amorphous Ga-Zn-O with Ga:Zn = 1:2, O atom (bonded to 1 Ga and 3 Zn at 1.86 to 2.16 Å) (the higher in coupling of 2 such), pristine structure from quench run 4
functional: LAK on r2SCAN geometries
remark: such values missed their lab check; a learned potential made the glass
¹⁷O quadrupole coupling constant (C_Q): 3.04 MHz

amorphous In-Ga-O with In:Ga = 1:2, O atom (bonded to 2 In and 1 Ga; 2.81 Å from the defect) at an O vacancy holding one H (charge +1; as H on metal; the missing O was bonded to 1 In and 3 Ga; nearest metals Ga at 1.9 Å, Ga at 1.9 Å, Ga at 2.4 Å, In at 2.7 Å and Ga at 3.2 Å)
functional: HSE06 on r2SCAN geometries
remark: such values missed their lab check; a learned potential made the glass
¹⁷O quadrupole coupling constant (C_Q): 5.27 MHz

amorphous indium gallium zinc oxide with an atomic ratio of In:Ga:Zn = 1:4:1, O atom (bonded to 1 In and 2 Ga; 3.74 Å from the defect) at an O vacancy (charge +2; the missing O was bonded to 3 Ga; nearest metals Ga at 2.4 Å, Ga at 2.7 Å, Ga at 2.9 Å, Ga at 3.3 Å and Ga at 3.5 Å)
functional: HSE06 on r2SCAN geometries
remark: such values missed their lab check; a learned potential made the glass
¹⁷O quadrupole coupling constant (C_Q): 4.94 MHz

amorphous Ga-Zn-O with Ga:Zn = 2:1, O atom (bonded to 3 Ga; 2.93 Å from the defect) at an O vacancy (charge +2; the missing O was bonded to 3 Ga; nearest metals Ga at 1.9 Å, Ga at 1.9 Å, Ga at 2.1 Å, Ga at 3.2 Å and Zn at 3.5 Å)
functional: HSE06 on r2SCAN geometries
remark: such values missed their lab check; a learned potential made the glass; includes a lasting rearrangement of the glass
¹⁷O quadrupole coupling constant (C_Q): 6.18 MHz

InGaZnO<sub>4</sub> in the amorphous state, O atom (bonded to 1 In, 1 Ga and 1 Zn; 3.10 Å from the defect) at an O vacancy holding one H (charge -1; as H on metal; the missing O was bonded to 2 In and 2 Zn; nearest metals Zn at 1.8 Å, Zn at 2.0 Å, In at 2.1 Å, In at 2.6 Å and Zn at 3.8 Å)
functional: LAK on r2SCAN geometries
remark: such values missed their lab check; a learned potential made the glass; it may ionize in a larger cell; metals trap two of the electrons, and in HSE06 such forms are almost never as stable as charge +1
¹⁷O quadrupole coupling constant (C_Q): 5.58 MHz

amorphous In-Zn-O with In:Zn = 2:1, O atom (bonded to 3 In and 1 Zn; 2.97 Å from the defect) at interstitial H (charge -1; as a hydroxyl; nearest metals Zn at 2.4 Å, Zn at 2.6 Å, In at 2.7 Å, In at 2.8 Å and In at 2.8 Å)
functional: LAK on r2SCAN geometries
remark: such values missed their lab check; a learned potential made the glass; it may ionize in a larger cell; metals trap two of the electrons, and in HSE06 such forms are almost never as stable as charge +1
¹⁷O quadrupole coupling constant (C_Q): 2.47 MHz

amorphous In-Ga-O with In:Ga = 2:1, O atom (bonded to 2 In and 1 Ga at 1.80 to 2.32 Å), pristine structure from quench run 3
functional: r2SCAN with semicore states
remark: such values missed their lab check; a learned potential made the glass
¹⁷O quadrupole coupling constant (C_Q): 4.56 MHz

amorphous In-Zn-O with In:Zn = 1:5, O atom (neighbours Zn at 1.95 Å (which has 4 O), In at 2.11 Å (6 O), In at 2.14 Å (6 O); 3.74 Å from the defect) at an O vacancy with one H 2.7 Å away (charge -1; as H on metal; the missing O was bonded to 4 Zn; the metals nearest to the vacant site are Zn at 1.6 Å, Zn at 1.7 Å, Zn at 1.7 Å, Zn at 2.8 Å and Zn at 3.1 Å)
functional: LAK on r2SCAN geometries
remark: such values missed their lab check; a learned potential made the glass; metals trap two of the electrons, and in HSE06 such forms are almost never as stable as charge +1
¹⁷O quadrupole coupling constant (C_Q): -3.86 MHz
η (EFG): 0.73

amorphous In-Ga-O with In:Ga = 1:5, O atom (bonded to 2 In and 2 Ga at 1.87 to 2.43 Å), pristine structure from quench run 7
functional: LAK on r2SCAN geometries
remark: such values missed their lab check; a learned potential made the glass
¹⁷O quadrupole coupling constant (C_Q): 2.20 MHz

amorphous indium gallium zinc oxide with an atomic ratio of In:Ga:Zn = 2:3:1, O atom (bonded to 2 In, 1 Ga and 1 Zn at 1.86 to 2.39 Å), pristine structure from quench run 4
functional: r2SCAN with semicore states
remark: such values missed their lab check; a learned potential made the glass
¹⁷O quadrupole coupling constant (C_Q): 3.53 MHz

amorphous indium gallium zinc oxide with an atomic ratio of In:Ga:Zn = 3:1:1, O atom (bonded to 1 In, 1 Ga and 1 Zn at 1.82 to 2.13 Å), pristine structure from quench run 8
functional: LAK on r2SCAN geometries
remark: such values missed their lab check; a learned potential made the glass
¹⁷O quadrupole coupling constant (C_Q): 4.06 MHz

amorphous In-Ga-O with In:Ga = 1:1, O atom (bonded to 3 In at 2.07 to 2.29 Å), pristine structure from quench run 5
functional: LAK on r2SCAN geometries
remark: such values missed their lab check; a learned potential made the glass
¹⁷O quadrupole coupling constant (C_Q): 3.52 MHz